DFT results

At the RPBE level, a Ge dangling bond (backed by two Ge and one O) near the interface of Al2O3 on Ge(001) (0.3 Å into the Ge from interface 2, the lower (001) face of Ge against Al2O3, total charge 0, reaction: Ge-H + H′2 → Ge-H′ + HH′) (remark: one path at one site in one model; not checked against measurements) shows an energy of the initial state relative to the neutral passivated site alone and H2 in the gas of 0.71 eV and an energy of the final state relative to the neutral passivated site alone and H2 in the gas of 0.71 eV.
According to HSE06, a dangling bond of N3≡Ga• type near the GaN(0001)/HfO$_{2}$ interface (0.7 Å into the GaN from interface 1, the Ga face, (0001), of GaN against HfO2, total charge 0, reaction: Ga-H + H′2 → Ga-H′ + HH′) (remark: one path at one site in one model; not checked against measurements) has an energy of the initial state relative to the neutral passivated site alone and H2 in the gas of 0.56 eV, an energy of the transition state relative to the neutral passivated site alone and H2 in the gas of 2.04 eV and an energy of the final state relative to the neutral passivated site alone and H2 in the gas of 0.56 eV.
According to RPBE, an O dangling bond (one Al back-bond) near the a-Al$_{2}$O$_{3}$/1L-MoS$_{2}$ interface (0.9 Å into the amorphous Al2O3 from interface 2, total charge 0, reaction: O-H + H′2 → O-H′ + HH′) (remark: one path at one site in one model; not checked against measurements) has an energy of the initial state relative to the neutral passivated site alone and H2 in the gas of 0.52 eV, an energy of the transition state relative to the neutral passivated site alone and H2 in the gas of 2.26 eV and an energy of the final state relative to the neutral passivated site alone and H2 in the gas of 0.51 eV.